crystal, space group, system, method, result
AuUSb₂, "P4/nmm, no. 129", +1% biaxial strain parallel to (001), r2SCAN, density of states within about 0.4 eV of the Fermi level 0.709 states/eV per atom; spin polarisation near the Fermi level 12.45 %; largest spin moment on one atom 2.461 μB
Al₆CuPtIr, "P4mm, no. 99", -, r2SCAN, energy of formation -0.49 eV per atom
Cd₃NiTi₈, "P4/mmm, no. 123", -, PET-OMat-S (machine-learned potential), elastic constant C44 66.26 GPa; Poisson's ratio (Hill average) 0.316; longitudinal speed of sound in a polycrystal 4.818 km/s; transverse speed of sound in a polycrystal 2.502 km/s; elastic Debye temperature 320.6 K
HfCdCu₂Se₄, "I4̄2m, no. 121", uniaxial strain ε = -1% along [001], HSE06, mean transverse strain 0.380 %